C at the asymmetric 61.9° grain boundary (1 -5 5)/(-7 -1 1) (Σ17) in bcc Mo, lowest-energy structure located, 1.41 solutes per nm² by r²SCAN (remark: not checked against measurements) -> E_seg relative to the most stable site in bulk Mo, averaged per solute atom (negative if bound) -2.41 eV